Calculated properties

Crystal & Space group & Theory & Energy relative to the Amm2 structure [meV/atom] \\
\hline
cubic BaTiO3 & Pm-3m & LAK & 7.68 \\